Calculated properties

Compound  Space group  System  Functional  Result
Ga2PtS4  C2/m, no. 12  -  DFT-LDA  mean density of states in a window of roughly ±0.4 eV centred on E_F 0.452 states/eV per atom
Sn2Ge9C  P3m1, no. 156  -  HSE06 hybrid DFT  mean density of states in a window of roughly ±0.4 eV centred on E_F 0.079 states/eV per atom
Ti4Nb4SeS3  I4mm  -  rVV10  mean density of states in a window of roughly ±0.4 eV centred on E_F 0.663 states/eV per atom; arithmetic mean of the Voigt and Reuss shear moduli 46.69 GPa; VRH-averaged elastic modulus E 115.4 GPa; Γ-point frequency of the computational cell's topmost phonon branch 328.9 cm^-1; ΔH_mix relative to TiNbSe (P4/nmm) and TiNbS (P4/nmm) 2.800 meV atom⁻¹; ν_VRH 0.236
ordered Ta0.5Nb0.5Ru  Imma, no. 74  -  r2SCAN meta-GGA  mean density of states in a window of roughly ±0.4 eV centred on E_F 0.842 states/eV per atom; Γ-point frequency of the computational cell's topmost phonon branch 234.7 cm^-1; ΔH_mix relative to TaRu (Cmmm) and NbRu (Cmmm) 1.143 meV atom⁻¹
Fe7MnN2  I4/mmm, no. 139  -  MS-B86bl  mean density of states in a window of roughly ±0.4 eV centred on E_F 0.708 states/eV per atom; spin polarization P close to the Fermi level -60.08 %; largest single-site spin moment (m_max) 3.083 Bohr magnetons
Ti2Zr3TaN6  P-3m1, no. 164  -  r2SCAN meta-GGA  mean density of states in a window of roughly ±0.4 eV centred on E_F 0.383 states/eV per atom
Pb5Se7  C2/m  on the lattice of Sn5Se7  GGA-PBEsol  mean density of states in a window of roughly ±0.4 eV centred on E_F 0.473 states/eV per atom
GaLa2Si3  C2, no. 5  -  GGA-PBEsol  mean density of states in a window of roughly ±0.4 eV centred on E_F 0.422 states/eV per atom